The (10-10) surface of MgPdO2 [R-3m] (4.4 Å film) was studied in PBEsol, where its mean distance to the nearest neighbour equals 1.997 Å, its distance between the film's outermost nuclei equals 4.725 Å and its shortest distance between two atoms equals 1.927 Å. A (1 1 0) slab of cubic indium phosphide [F-43m] (8.3-Å-thick slab) was studied in PBEsol, where its mean distance to the nearest neighbour equals 2.520 Å, its distance between the film's outermost nuclei equals 6.731 Å and its shortest distance between two atoms equals 2.509 Å.